Calculated properties

monoclinic Be2Al3GaO8 (Pm, monoclinic) by GGA-PBE → mean electron mass 0.44 m_e